compound	case	theory	remark	infrared intensity (per cell, summed over both in-plane directions) [km/mol]
amorphous SiO2 with 4.1 OH per nm²	band of the O-C stretch of CH3 bonded to O (mixed with the Si-O stretch of O bonded to C and Si; 3 modes per cell) at the reacting site after the step O-H* + Si(nPr)(OMe)3 → O-Si(OMe)3* + C3H8, 1.5 nm² cell	PBEsol	not checked against measurements; one small patch, and a learned potential made the glass; the product may have lower forms; rough, from few k-points	890
otherwise hydrogen-saturated 2×1 silicon (001) surface	band of the twist of GeH2 bonded to two Ge (one mode per cell) at the reacting site after the step Ge2H6(g) → Ge2H5* + H* (at the two atoms of one dimer (bare Ge and bare Ge)), 2.4 nm² cell	PBEsol	not checked against measurements; the product may have lower forms; rough, from few k-points	9.3